Simulation summary

According to RPBE-D3//r²SCAN+rVV10, PhSH adsorbed on amorphous Al2O3 with 7.2 OH per nm² (coverage 0.90 per nm², intact) (remark: not checked against measurements; one small patch, and a learned potential made the glass; the surface is metastable, as it has a lower form) has an E_ads (negative for stable adsorption) of -1.06 eV.
According to rev-vdW-DF2//r²SCAN+rVV10, Ta(NMe2)5 adsorbed on α-cristobalite SiO2(101) with 2.4 OSiMe3 and 2.4 OH per nm² (coverage 0.61 per nm², intact) (remark: not checked against measurements; one of several forms of this termination) has an E_ads (negative for stable adsorption) of -0.58 eV.
According to r²SCAN+rVV10, Si2H6 adsorbed on the clean m-HfO2(-111) surface (coverage 0.76 per nm², intact) (remark: not checked against measurements; at best metastable, as a reacted form is lower in r2SCAN+rVV10) has an E_ads (negative for stable adsorption) of -1.13 eV.
At the rev-vdW-DF2//r²SCAN+rVV10 level, XeF2 on Si(111) whose top Si atoms each carry one H (coverage 0.87 per nm², intact) (remark: not checked against measurements; at best metastable, as a reacted form is lower in r2SCAN+rVV10) shows an E_ads (negative for stable adsorption) of -0.19 eV.